DFT results

Compound, Space group, Theory, Result
TiCuSrSe3, Cmcm, r2SCAN meta-GGA, opposite-spin valence band edge below the VBM 0.27 eV; opposite-spin CBM relative to the overall CBM 0.52 eV
Ru2CoYC, P4/mmm, r2SCAN meta-GGA, 4d-projected electron count per Y site in the occupied bands 2.1; normalized first moment of the occupied Y 4d projected density of states about E_F -2.59 eV; 3d-projected electron count per Co site in the occupied bands 7.6; normalized first moment of the occupied Co 3d projected density of states about E_F -2.47 eV; 4d-projected electron count per Ru site in the occupied bands 7.2; normalized first moment of the occupied Ru 4d projected density of states about E_F -2.33 eV
Zr3SnS, Pnma, r2SCAN meta-GGA, formation enthalpy -1.08 eV atom⁻¹
ScAg3Zn8, P3m1, r2SCAN meta-GGA, real part ε_1 of the complex permittivity for 633 nm light -9.6; ε″(633 nm) 24
NbHfTe4, P-3m1, r²SCAN+rVV10, mean atoms-in-molecules (AIM) charge on Hf 1.76 e; mean atoms-in-molecules (AIM) charge on Nb 1.27 e; mean atoms-in-molecules (AIM) charge on Te -0.76 e
Ti2YBa3O8, P-1, r²SCAN+U, 5p-projected electron count per Ba site in the occupied bands 5.9; DOS-weighted average of E − E_VBM over occupied Ba 5p states -13.48 eV; 4d-projected electron count per Y site in the occupied bands 1.2; DOS-weighted average of E − E_VBM over occupied Y 4d states -5.18 eV; 3d-projected electron count per Ti site in the occupied bands 2.1; DOS-weighted average of E − E_VBM over occupied Ti 3d states -4.84 eV
SnTlRbSe3, C2/m, r²SCAN+rVV10, 4p-projected electron count per Rb site in the occupied bands 6.0; DOS-weighted average of E − E_VBM over occupied Rb 4p states -10.46 eV; 6s-projected electron count per Tl site in the occupied bands 1.9; DOS-weighted average of E − E_VBM over occupied Tl 6s states -4.40 eV; 6p-projected electron count per Tl site in the occupied bands 0.9; 5s-projected electron count per Sn site in the occupied bands 1.2
Ga4PtY, P-1, r2SCAN meta-GGA, mean atoms-in-molecules (AIM) charge on Y 1.61 e; mean atoms-in-molecules (AIM) charge on Pt -1.37 e; mean atoms-in-molecules (AIM) charge on Ga -0.06 e
NaK2SbSe4, I-42m, HSE06 hybrid DFT, calculated energy band gap 2.28 eV
CrCdKF6, P-31c, HSE06 hybrid DFT, calculated energy band gap 5.63 eV
CaPt3As, I4mm, r2SCAN meta-GGA, calculated band gap including spin-orbit coupling 0.00 eV
YCeO2I2, P4mm, HSE06 hybrid DFT, calculated minimum direct band gap 3.53 eV